DFT results

Calculations on AlIn3Pd4(110) [P4/mmm] (t_film = 11.1 Å) with r2SCAN yield a surface energy σ of 0.96 J m-2. With LDA, we obtain for a bismuth atom occupying a tungsten lattice site (site 1 of 3) in W3VN4 [Pmm2] (site fraction 1/12) an average DOS within approximately ±0.4 eV of the Fermi level of 0.471 states/eV per atom. Calculations on Bi4PtNiRu2Ti4 [I-4] with HSE12 (remark: doubtful: it includes the strain energy of another functional's geometry) yield a Ti2RuNiBi2–Ti2RuPtBi2 mixing energy (I-42d endmembers as reference) of 0.063 meV/atom. With LDA, we obtain for a sheet of Mg2NiBr6 [C2/m] (2 layers) a net spin moment of 0.22 μB per atom. Calculations on the neutral oxygen vacancy in YO [R-3m] (28-atom supercell, Y-rich conditions) with PET-OMat-S (machine-learned potential) yield an E_form of 0.52 eV. With PET-MAD-S 1.6 (machine-learned potential), we obtain for SrSb2(010) [P21/m] (t_film = 13.0 Å) a surface energy σ of 0.56 J m-2. With MS-PBEl, we obtain for CdAg2SiTe4(100) [I-42m] (t_film = 6.3 Å) a VBM depth below vacuum of 5.13 eV. Calculations on a cobalt atom occupying a tin lattice site in SnSb2Te4 [R-3m] (site fraction 1/4) with rVV10 (remark: doubtful: the moment doesn't fit the electron count, so bands are partly filled on this k-mesh) yield a calculated energy gap between occupied and unoccupied states of 0.000 eV.